Relaxed structures from a DFT study of these cases:
- C on O's site with added H near the interface of amorphous Al2O3 on amorphous InGaZnO4
- C on O's site near the interface of amorphous Al2O3 on amorphous InGaZnO4

They can include metastable forms and reference structures, such as a clean host or a free molecule. Learned potentials proposed many of the starting structures, and made any amorphous part.

A periodic cell (Al52CGa20HIn20O157Zn20, charge +3), relaxed in HSE06:
271
Lattice="11 0 0 0 11 0 0 0 25.6374" pbc="T T T"
Ga 8.291 3.743 0.317
O 7.54 9.435 0.255
O 0.24 9.906 0.253
In 2.446 3.819 0.41
Zn 6.828 0.196 0.501
Zn 3.634 0.474 0.678
Ga 5.421 4.953 0.761
In 3.38 7.43 0.9
In 10.898 6.096 1.046
O 5.843 3.154 1.132
O 3.645 5.386 1.127
O 1.305 7.678 1.053
O 5.574 7.653 1.136
In 9.374 9.068 1.087
O 8.925 5.295 1.221
O 3.074 2.177 1.603
O 9.048 2.627 1.578
Zn 10.943 2.852 1.643
O 0.424 0.95 1.733
O 3.376 9.498 1.682
C 6.07 6.513 1.836
Zn 1.476 9.599 1.792
H 7.154 6.655 1.919
O 5.475 0.327 2.006
O 0.843 4.468 2.169
Ga 5.767 2.04 2.535
O 9.804 7.516 2.549
O 8.942 10.427 2.654
Ga 10.504 0.251 3.145
O 5.48 6.462 3.13
Zn 8.866 5.82 3.155
Ga 2.893 2.026 3.405
In 4.477 10.01 3.369
Zn 8.814 2.741 3.487
O 0.585 9.704 3.536
O 7.146 1.835 3.713
O 1.244 6.712 3.702
O 4.64 2.713 3.849
Ga 1.347 4.826 3.935
Ga 10.916 7.968 3.957
O 3.055 0.347 4.096
Zn 5.046 4.749 4.129
O 6.263 9.449 4.179
O 1.649 2.956 4.317
O 9.427 4.345 4.331
In 7.755 10.918 4.411
O 10.048 1.393 4.488
Zn 2.971 6.99 4.481
O 3.218 5.122 4.585
In 6.324 7.541 4.788
O 8.146 6.72 4.921
O 3.399 8.737 4.904
Zn 1.882 10.081 4.99
O 6.361 4.098 5.382
Ga 5.733 2.333 5.48
Zn 0.043 2.846 5.578
O 10.783 8.024 5.749
O 0.851 4.825 5.835
O 8.966 10.091 5.87
O 6.653 0.847 6
In 8.37 4.86 6.028
O 5.103 6.735 6.208
In 2.748 3.906 6.339
O 4.15 2.243 6.518
Zn 0.374 6.436 6.724
O 1.081 10.611 6.686
In 8.933 8.213 6.831
In 10.022 0.462 7.03
In 3.968 8.245 7.013
Zn 2.776 0.857 7.09
O 1.441 2.44 7.128
O 9.691 2.572 7.081
O 4.227 10.302 7.302
O 9.488 6.195 7.393
O 1.927 7.59 7.528
Zn 5.662 5.345 7.552
O 7.038 8.681 7.702
In 6.476 10.774 7.747
O 7.425 4.425 7.817
O 3.987 4.418 7.919
Ga 0.978 9.172 7.861
O 8.442 0.349 8.448
Ga 4.407 2.679 8.529
O 10.267 8.859 8.478
O 6.062 1.859 8.627
In 8.057 2.538 8.572
In 0.253 3.039 8.773
O 3.352 1.111 9.06
Zn 8.582 5.5 9.063
O 4.261 8.276 9.096
O 10.95 0.948 9.17
Ga 3.936 10.174 9.221
O 2.025 9.69 9.336
O 5.942 6.063 9.383
O 9.476 3.802 9.639
Zn 2.312 7.55 9.623
In 6.355 8.118 9.673
O 5.75 10.354 9.793
Zn 1.639 0.492 9.989
O 1.649 3.893 9.998
Ga 10.042 7.928 10.12
O 8.358 7.096 10.197
In 9.411 0.213 10.429
O 4.503 3.403 10.351
O 0.526 6.916 10.373
Ga 4.734 5.251 10.492
Zn 6.061 1.277 10.559
O 7.961 1.733 10.647
O 3.233 6.373 10.817
Ga 2.847 3.006 11.163
O 9.773 9.362 11.274
O 2.111 1.394 11.58
In 1.206 5.327 11.637
In 9.157 3.027 11.739
O 3.409 9.345 11.833
Zn 7.528 6.375 12.019
Ga 4.238 7.501 12.024
O 5.918 8.452 11.985
O 5.433 5.913 12.123
O 10.139 1.023 12.288
O 5.23 1.199 12.257
O 10.964 3.691 12.301
O 2.828 4.192 12.533
O 8.114 4.64 12.452
Zn 4.987 10.315 12.453
Ga 0.879 1.243 12.921
Ga 9.801 8.965 13.095
O 8.303 7.816 13.24
Ga 2.27 9.11 13.299
O 0.522 8.285 13.416
Zn 4.332 4.831 13.49
O 3.219 7.369 13.518
Ga 5.989 1.999 13.688
O 7.862 2.183 13.737
O 0.572 5.624 13.651
Ga 6.686 8.463 13.816
O 1.495 10.758 13.826
O 5.896 3.795 14.013
Al 0.027 4.009 14.103
Al 7.727 4.105 14.088
O 6.24 10.212 14.099
O 0.696 2.347 14.346
O 9.503 10.047 14.55
Al 0.615 7 14.656
In 9.298 1.138 14.877
O 9.388 3.843 14.877
O 7.427 5.623 15.055
O 3.061 9.257 15.094
O 5.702 7.636 15.238
O 4.097 5.709 15.337
Al 3.595 7.529 15.328
O 5.331 1.474 15.375
O 10.163 7.292 15.599
Al 1.883 10.47 15.579
Al 6.168 10.955 15.704
O 3.028 3.395 15.754
Al 5.791 5.747 15.843
O 1.939 6.783 15.755
O 0.649 4.253 15.985
Al 9.79 9.036 16.028
Al 1.349 2.514 16.061
Al 2.42 5.048 16.058
Al 8.605 6.541 16.061
O 7.813 0.344 16.249
O 2.196 1.005 16.28
O 8.142 8.311 16.323
O 0.426 9.716 16.344
Al 4.569 2.792 16.377
O 10.473 1.901 16.54
Al 9.773 3.611 16.692
O 5.706 4.145 16.77
O 5.496 9.78 16.812
Al 6.479 8.255 16.936
O 8.914 5.192 17.206
O 8.04 2.861 17.252
O 3.916 7.684 17.277
O 6.643 6.429 17.367
Al 7.241 4.379 17.618
O 2.692 10.203 17.717
Al 7.871 1.207 17.792
O 2.468 5.209 17.828
Al 4.136 9.329 17.83
O 4.25 1.971 17.893
O 1.505 2.601 18.036
Al 2.597 1.079 18.114
Al 0.947 9.62 18.053
Al 2.668 6.884 18.292
O 10.311 3.563 18.502
O 1.329 7.98 18.534
O 10.154 9.135 18.537
O 6.443 0.595 18.636
Al 10.853 1.819 18.637
Al 1.148 4.311 18.681
O 6.691 8.526 18.717
O 0.821 0.224 18.836
O 9.279 0.869 18.787
O 0.13 5.771 18.971
Al 7.184 6.822 19.143
Al 9.439 5.094 19.195
O 7.424 4.797 19.329
O 8.924 6.873 19.293
Al 10.668 7.483 19.259
Al 5.067 1.578 19.437
O 4.514 9.388 19.626
Al 9.456 10.336 19.637
Al 6.341 10.028 19.747
O 3.296 0.951 19.865
O 3.417 6.756 19.898
O 0.441 1.939 20.444
O 5.913 2.88 20.439
O 1.925 4.224 20.355
O 5.921 6.443 20.352
O 7.953 10.168 20.465
Al 0.941 0.217 20.714
Al 4.798 7.806 20.684
Al 6.132 4.689 20.772
O 5.537 0.413 20.853
O 9.695 4.761 20.93
O 2.058 9.768 20.873
Al 3.718 10.544 20.884
O 0.035 7.543 20.997
Al 2.91 5.531 21.057
O 10.397 10.413 21.085
Al 1.291 3.007 21.482
O 6.122 8.825 21.503
Al 6.572 1.716 21.76
O 4.357 4.72 21.76
Al 10.967 5.835 21.764
Al 1.604 8.179 21.758
O 3.598 8.086 22.021
O 1.725 6.289 22.121
Al 7.56 9.639 22.089
O 8.222 2.405 22.243
O 7.14 4.937 22.301
Al 8.833 4.239 22.382
O 0.977 0.484 22.542
O 2.663 2.481 22.572
O 0.346 3.959 22.596
O 3.82 10.906 22.697
Al 4.118 3.408 22.92
Al 10.56 10.265 22.854
O 6.991 0.142 22.953
O 8.989 9.081 22.982
O 5.569 2.414 23.066
O 9.714 5.961 23.08
Al 2.452 0.832 23.315
O 0.685 8.873 23.254
Al 5.334 10.844 23.604
Al 6.579 5.772 23.75
Al 4.125 7.978 23.651
Al 8.671 1.711 23.834
Al 9.219 7.486 23.76
O 9.979 0.538 24.177
O 9.278 3.537 24.236
O 5.112 6.619 24.191
Al 0.055 3.887 24.281
O 7.567 7.137 24.342
O 5.319 9.19 24.276
O 4.117 3.558 24.706
O 2.739 8.114 24.69
Al 5.746 2.583 24.912
O 2.169 0.482 24.995
O 6.69 4.471 24.98
Al 0.945 8.421 24.966
O 5.144 0.821 25.072
O 7.48 1.891 25.148
O 0.94 5.103 25.16
O 10.202 7.675 25.227
Al 6.443 8.21 25.23
O 0.607 2.557 25.325
Al 0.444 0.719 25.495

A periodic cell (Al52CGa20HIn20O157Zn20, charge +2, net moment 1 μB), relaxed in HSE06:
271
Lattice="11 0 0 0 11 0 0 0 25.6374" pbc="T T T"
O 7.569 9.495 0.128
O 0.178 9.923 0.21
Ga 8.325 3.701 0.3
Zn 6.821 0.212 0.516
In 2.57 3.962 0.505
Zn 3.573 0.529 0.667
In 3.31 7.505 1.003
O 8.926 5.287 1.106
In 10.878 6.099 1.08
O 1.258 7.723 1.097
In 9.337 9.049 1.075
O 5.83 3.238 1.234
Ga 5.715 5.193 1.195
O 3.865 5.502 1.23
C 6.103 7.484 1.357
O 3.064 2.222 1.62
O 9.092 2.634 1.611
Zn 0.001 2.827 1.636
O 3.302 9.691 1.592
O 0.429 0.894 1.739
Zn 1.418 9.767 1.776
H 7.08 7.55 1.863
O 5.6 0.318 2.079
O 0.912 4.452 2.152
O 5.099 7.777 2.231
O 9.701 7.457 2.538
Ga 5.85 2.045 2.584
O 8.891 10.421 2.645
O 6.399 5.499 3.027
Zn 8.525 5.696 2.997
Ga 10.453 0.235 3.154
In 4.482 9.95 3.313
Ga 2.917 1.978 3.418
Zn 8.855 2.738 3.53
O 0.514 9.668 3.52
O 1.226 6.676 3.693
O 7.193 1.838 3.807
O 4.665 2.601 3.913
Ga 1.363 4.795 3.93
Ga 10.857 7.905 3.919
O 3.038 0.287 4.062
Zn 5.102 4.585 4.181
O 6.219 9.343 4.241
O 1.689 2.931 4.339
O 9.315 4.432 4.287
In 6.233 7.312 4.39
In 7.676 10.836 4.411
O 10.104 1.419 4.481
O 3.263 5.088 4.53
Zn 2.92 6.948 4.569
O 3.349 8.716 4.874
Zn 1.84 10.036 4.952
O 8.054 6.843 5.136
Ga 5.716 2.243 5.564
Zn 0.095 2.768 5.62
O 6.269 4.021 5.64
O 10.77 8.002 5.716
O 0.865 4.799 5.816
O 8.958 10.088 5.857
O 6.606 0.739 6.023
In 8.363 4.91 6.034
O 5.092 6.704 6.033
In 2.758 3.877 6.319
O 4.108 2.182 6.554
Zn 0.376 6.424 6.696
In 8.853 8.162 6.738
O 1.077 10.59 6.675
In 4.083 8.243 6.94
In 10.004 0.394 7.07
Zn 2.748 0.803 7.101
O 9.717 2.506 7.109
O 1.451 2.425 7.151
O 4.23 10.284 7.313
Zn 5.677 5.255 7.426
O 9.544 6.18 7.415
O 1.963 7.565 7.475
O 7.052 8.694 7.787
Ga 0.981 9.123 7.817
In 6.471 10.746 7.806
O 3.975 4.397 7.913
O 7.5 4.432 7.86
O 10.26 8.853 8.434
O 8.429 0.343 8.493
Ga 4.377 2.646 8.522
O 6.058 1.863 8.619
In 8.067 2.535 8.575
In 0.261 3 8.788
O 3.332 1.082 9.074
Zn 8.656 5.49 9.068
O 4.273 8.244 9.054
O 10.946 0.92 9.222
Ga 3.917 10.131 9.219
O 5.905 6.033 9.288
O 2.015 9.647 9.316
Zn 2.319 7.495 9.541
O 9.504 3.773 9.669
In 6.352 8.06 9.664
O 5.699 10.362 9.852
Zn 1.641 0.438 10.006
O 1.649 3.884 10.006
Ga 10.041 7.935 10.073
O 8.365 7.071 10.21
O 4.491 3.381 10.346
O 0.517 6.903 10.344
Ga 4.72 5.239 10.42
In 9.39 0.215 10.464
Zn 6.031 1.312 10.553
O 7.944 1.74 10.674
O 3.221 6.36 10.793
Ga 2.841 2.996 11.17
O 9.774 9.351 11.267
O 2.092 1.387 11.584
In 1.199 5.323 11.618
In 9.153 3.036 11.746
O 3.414 9.341 11.815
Zn 7.537 6.374 12.007
Ga 4.231 7.489 11.995
O 5.92 8.434 11.986
O 5.431 5.901 12.061
O 5.222 1.208 12.267
O 10.966 3.678 12.312
O 10.111 1.013 12.358
Zn 5.025 10.309 12.377
O 2.821 4.189 12.54
O 8.118 4.647 12.471
Ga 0.875 1.25 12.933
Ga 9.806 8.955 13.088
O 8.304 7.812 13.248
Ga 2.289 9.121 13.292
O 0.537 8.295 13.411
Zn 4.341 4.845 13.461
O 3.241 7.374 13.511
O 0.566 5.632 13.635
Ga 5.981 2.009 13.692
O 7.853 2.198 13.763
Ga 6.683 8.463 13.812
O 1.506 10.764 13.832
O 5.891 3.808 14.021
Al 0.033 4.018 14.108
Al 7.726 4.11 14.102
O 6.252 10.216 14.088
O 0.707 2.358 14.356
Al 0.628 7.005 14.642
O 9.509 10.034 14.552
In 9.309 1.129 14.855
O 9.393 3.864 14.888
O 7.427 5.629 15.07
O 3.072 9.263 15.09
O 5.711 7.644 15.248
O 4.106 5.718 15.335
Al 3.608 7.537 15.324
O 5.333 1.479 15.382
O 10.177 7.291 15.592
Al 1.896 10.475 15.582
O 1.95 6.793 15.742
Al 6.177 10.957 15.693
O 3.036 3.405 15.765
Al 5.793 5.756 15.857
O 0.663 4.271 15.985
Al 9.804 9.032 16.028
Al 1.356 2.529 16.066
Al 2.432 5.061 16.06
Al 8.621 6.541 16.057
O 7.818 0.355 16.246
O 2.196 1.014 16.286
O 8.16 8.304 16.341
O 0.437 9.718 16.348
Al 4.577 2.801 16.382
O 10.47 1.914 16.538
Al 9.761 3.617 16.699
O 5.708 4.156 16.784
O 5.511 9.789 16.815
Al 6.493 8.263 16.95
O 8.909 5.205 17.219
O 8.035 2.877 17.27
O 3.924 7.699 17.285
O 6.629 6.439 17.391
Al 7.237 4.397 17.642
O 2.705 10.211 17.716
Al 7.871 1.215 17.792
O 2.477 5.232 17.832
Al 4.153 9.345 17.841
O 4.253 1.983 17.899
O 1.51 2.62 18.035
Al 2.601 1.09 18.119
Al 0.958 9.631 18.058
Al 2.686 6.903 18.309
O 10.312 3.576 18.503
O 1.34 7.992 18.544
O 10.163 9.145 18.542
O 6.446 0.613 18.649
Al 10.856 1.833 18.631
Al 1.149 4.331 18.674
O 6.704 8.546 18.732
O 0.836 0.244 18.828
O 9.286 0.874 18.777
O 0.125 5.786 18.959
Al 9.442 5.105 19.214
Al 7.187 6.839 19.166
O 8.927 6.886 19.316
Al 10.674 7.495 19.269
Al 5.069 1.598 19.448
O 7.423 4.817 19.355
O 4.523 9.414 19.637
Al 9.456 10.347 19.638
Al 6.347 10.047 19.774
O 3.302 0.965 19.869
O 3.435 6.781 19.918
O 0.444 1.962 20.435
O 1.922 4.259 20.352
O 5.934 6.474 20.391
O 5.894 2.915 20.455
O 7.96 10.21 20.484
Al 0.948 0.24 20.709
Al 4.808 7.839 20.718
Al 6.127 4.718 20.817
O 5.542 0.449 20.874
O 9.711 4.759 20.945
O 2.065 9.797 20.876
Al 3.727 10.569 20.908
O 0.053 7.546 21.001
Al 2.92 5.551 21.069
O 10.414 10.421 21.07
Al 1.292 3.033 21.476
O 6.132 8.876 21.501
Al 6.559 1.77 21.777
O 4.358 4.741 21.779
Al 0.001 5.832 21.779
Al 1.611 8.205 21.767
O 3.595 8.155 22.039
O 1.752 6.321 22.134
Al 7.563 9.691 22.114
O 8.208 2.443 22.226
Al 8.834 4.277 22.41
O 7.122 4.943 22.364
O 0.965 0.511 22.531
O 2.667 2.492 22.536
O 0.404 4.005 22.616
O 3.825 10.964 22.718
Al 10.558 10.288 22.847
Al 4.104 3.419 22.933
O 7.009 0.207 22.987
O 9.012 9.117 22.961
O 5.568 2.445 23.112
O 9.746 5.977 23.071
Al 2.432 0.869 23.312
O 0.694 8.893 23.257
Al 9.257 7.512 23.727
Al 4.107 8.09 23.681
Al 5.332 10.971 23.652
Al 8.627 1.726 23.811
Al 6.567 5.805 23.813
O 9.945 0.565 24.143
O 9.294 3.564 24.201
O 5.163 6.784 24.168
O 7.608 7.176 24.246
Al 0.092 3.901 24.305
O 5.303 9.303 24.288
O 4.061 3.571 24.698
O 2.731 8.133 24.744
O 2.124 0.503 24.974
Al 5.698 2.716 25.018
Al 0.926 8.443 24.985
O 5.139 0.916 25.144
O 6.659 4.609 25.145
Al 6.457 8.217 25.115
O 7.469 1.999 25.163
O 0.994 5.111 25.204
O 10.212 7.667 25.214
O 0.553 2.551 25.333
Al 0.397 0.736 25.466

A periodic cell (Al52CGa20HIn20O157Zn20, charge +2, net moment 1 μB), relaxed in HSE06:
271
Lattice="11 0 0 0 11 0 0 0 25.6374" pbc="T T T"
Ga 8.321 3.715 0.232
O 7.584 9.517 0.167
O 0.22 9.894 0.263
Zn 6.808 0.218 0.549
In 2.507 3.865 0.484
Zn 3.534 0.44 0.681
In 3.503 7.474 0.763
O 9.005 5.284 1.013
O 1.406 7.645 1
In 10.946 6.101 1.081
In 9.347 9.05 1.106
O 5.729 3.035 1.175
Ga 5.586 4.889 1.22
O 3.823 5.409 1.225
H 6.414 6.853 1.239
C 5.689 7.692 1.312
O 3.033 2.152 1.62
O 8.977 2.65 1.595
Zn 10.895 2.84 1.614
O 3.354 9.635 1.636
O 0.338 0.938 1.711
Zn 1.472 9.541 1.807
O 5.643 0.278 2.13
O 0.888 4.41 2.152
O 9.702 7.451 2.515
Ga 5.831 1.999 2.635
O 5.644 8.137 2.563
O 8.87 10.393 2.713
O 6.415 5.349 2.834
Zn 8.461 5.647 2.858
Ga 10.454 0.221 3.132
Ga 2.928 1.98 3.429
In 4.516 9.975 3.382
Zn 8.842 2.78 3.523
O 0.508 9.642 3.503
O 1.163 6.654 3.662
O 7.165 1.903 3.871
O 4.662 2.65 3.919
Ga 1.338 4.778 3.93
Ga 10.801 7.884 3.945
O 3.033 0.297 4.101
O 9.279 4.497 4.234
Zn 5.127 4.711 4.166
O 10.075 1.442 4.427
O 1.703 2.929 4.359
O 3.259 5.12 4.516
Zn 2.869 6.969 4.493
In 6.352 7.6 4.547
In 7.763 10.961 4.54
O 6.145 9.635 4.665
O 3.329 8.707 4.88
Zn 1.817 10.033 4.948
O 8.13 6.936 5.141
Ga 5.795 2.336 5.566
Zn 0.13 2.682 5.636
O 6.279 4.138 5.613
O 10.823 8.015 5.741
O 0.867 4.784 5.821
O 9.042 10.113 5.925
In 8.374 4.976 6.001
O 5.159 6.753 6.022
O 6.866 1.009 6.21
In 2.786 3.88 6.3
O 4.179 2.201 6.552
Zn 0.408 6.412 6.702
O 1.125 10.589 6.699
In 8.917 8.194 6.8
In 4.086 8.254 6.923
Zn 2.812 0.81 7.08
O 9.787 2.458 7.148
In 10.056 0.35 7.224
O 1.505 2.417 7.16
O 4.29 10.302 7.306
Zn 5.703 5.274 7.414
O 9.567 6.197 7.42
O 1.99 7.549 7.489
O 7.537 4.425 7.822
O 7.091 8.717 7.793
Ga 1.029 9.112 7.822
In 6.491 10.768 7.804
O 3.998 4.415 7.9
In 8.076 2.518 8.548
Ga 4.397 2.663 8.529
O 10.307 8.88 8.462
O 8.442 0.32 8.584
O 6.068 1.883 8.69
In 0.282 3 8.787
O 4.299 8.247 9.033
O 3.357 1.084 9.07
Zn 8.661 5.489 9.06
Ga 3.953 10.139 9.211
O 10.964 0.92 9.282
O 5.944 6.034 9.286
O 2.057 9.646 9.319
Zn 2.349 7.501 9.549
O 9.506 3.774 9.657
In 6.371 8.074 9.658
O 5.722 10.356 9.864
Zn 1.681 0.433 10.012
O 1.648 3.904 10.008
Ga 10.063 7.95 10.102
O 8.39 7.079 10.207
O 4.481 3.403 10.35
Ga 4.742 5.25 10.413
O 0.54 6.924 10.363
In 9.392 0.232 10.542
Zn 6.049 1.32 10.582
O 7.958 1.759 10.711
O 3.245 6.367 10.792
Ga 2.837 3.014 11.173
O 9.792 9.357 11.306
O 2.091 1.403 11.589
In 1.204 5.34 11.632
In 9.158 3.079 11.731
O 3.423 9.334 11.828
Zn 7.538 6.384 12.003
Ga 4.245 7.49 12.001
O 5.935 8.43 11.989
O 5.443 5.901 12.061
O 5.212 1.209 12.277
O 10.968 3.694 12.312
O 10.103 1.021 12.448
Zn 5.034 10.306 12.377
O 2.813 4.202 12.546
O 8.11 4.658 12.48
Ga 0.892 1.252 12.952
Ga 9.812 8.941 13.124
O 8.31 7.799 13.262
Ga 2.295 9.109 13.299
O 0.544 8.287 13.435
Zn 4.338 4.855 13.455
O 3.248 7.361 13.514
Ga 5.964 2.017 13.702
O 0.571 5.635 13.654
O 7.829 2.204 13.783
Ga 6.689 8.453 13.819
O 1.516 10.758 13.834
O 5.877 3.816 14.031
Al 0.037 4.02 14.112
Al 7.722 4.103 14.106
O 6.254 10.205 14.085
O 0.753 2.385 14.351
O 9.502 10.01 14.588
Al 0.625 7.003 14.67
In 9.298 1.11 14.825
O 9.396 3.862 14.883
O 7.425 5.616 15.078
O 3.079 9.253 15.096
O 5.706 7.628 15.247
O 4.099 5.706 15.34
Al 3.613 7.525 15.325
O 5.318 1.467 15.384
O 10.177 7.282 15.624
Al 1.898 10.465 15.583
Al 6.171 10.948 15.685
O 3.031 3.396 15.774
O 1.953 6.789 15.76
Al 5.788 5.728 15.853
O 0.655 4.267 16.003
Al 1.354 2.523 16.067
Al 2.427 5.051 16.062
Al 8.618 6.527 16.065
Al 9.799 9.021 16.081
O 7.806 0.346 16.24
O 2.192 1.004 16.288
O 0.449 9.7 16.346
Al 4.567 2.787 16.385
O 8.146 8.284 16.353
O 10.464 1.903 16.518
Al 9.754 3.604 16.693
O 5.699 4.135 16.788
O 5.509 9.778 16.808
Al 6.474 8.238 16.944
O 8.9 5.188 17.225
O 8.026 2.865 17.269
O 3.924 7.69 17.284
O 6.613 6.412 17.394
Al 7.227 4.383 17.646
O 2.698 10.203 17.717
Al 7.856 1.204 17.782
O 2.468 5.216 17.833
Al 4.147 9.339 17.824
O 4.241 1.972 17.901
O 1.498 2.602 18.037
Al 2.593 1.08 18.116
Al 0.961 9.616 18.054
Al 2.679 6.888 18.296
O 10.299 3.558 18.504
O 1.331 7.977 18.548
O 10.143 9.125 18.495
Al 10.842 1.817 18.622
O 6.433 0.604 18.654
Al 1.139 4.316 18.667
O 6.673 8.518 18.728
O 0.814 0.225 18.827
O 9.274 0.858 18.762
O 0.113 5.765 18.966
Al 9.427 5.086 19.217
Al 7.176 6.815 19.16
O 8.915 6.874 19.301
Al 10.659 7.474 19.255
Al 5.05 1.577 19.447
O 7.412 4.798 19.363
O 4.506 9.408 19.619
Al 9.445 10.325 19.61
Al 6.334 10.024 19.767
O 3.299 0.943 19.866
O 3.442 6.745 19.896
O 1.917 4.237 20.345
O 0.419 1.948 20.433
O 5.931 6.454 20.396
O 5.874 2.908 20.452
O 7.953 10.186 20.457
Al 0.909 0.225 20.707
Al 4.804 7.823 20.668
Al 6.112 4.712 20.835
O 5.547 0.427 20.886
O 2.024 9.781 20.855
Al 3.687 10.53 20.895
O 9.668 4.765 20.957
O 0.022 7.539 20.988
Al 2.908 5.533 21.061
O 10.381 10.396 21.058
Al 1.264 3.026 21.468
O 6.134 8.86 21.46
Al 6.574 1.76 21.716
Al 1.58 8.194 21.749
O 4.341 4.706 21.786
Al 10.968 5.833 21.782
O 3.595 8.165 21.97
O 1.736 6.323 22.11
Al 7.561 9.667 22.09
O 8.18 2.459 22.201
Al 8.799 4.279 22.431
O 7.068 4.938 22.428
O 0.926 0.486 22.524
O 2.626 2.465 22.53
O 0.389 4.017 22.601
O 3.784 10.94 22.693
Al 10.528 10.261 22.84
Al 4.083 3.359 22.91
O 7.098 0.235 22.958
O 8.982 9.084 22.964
O 5.491 2.263 23.082
O 9.713 5.982 23.083
O 0.661 8.877 23.237
Al 2.393 0.838 23.303
Al 5.342 0.086 23.553
Al 4.151 8.196 23.59
Al 8.54 1.607 23.749
Al 9.236 7.502 23.776
Al 6.532 5.83 23.882
O 9.914 0.519 24.145
O 5.395 9.379 24.122
O 9.27 3.56 24.174
O 5.139 6.857 24.209
Al 0.064 3.895 24.289
O 7.583 7.194 24.337
O 2.761 8.265 24.632
O 4.066 3.52 24.673
O 2.102 0.495 24.969
Al 5.641 2.586 25.011
Al 0.954 8.45 24.958
O 7.426 1.981 25.108
Al 6.439 8.345 25.1
O 5.107 0.83 25.154
O 6.622 4.63 25.221
O 1.005 5.083 25.179
O 10.235 7.679 25.228
O 0.533 2.544 25.319
Al 0.384 0.716 25.492
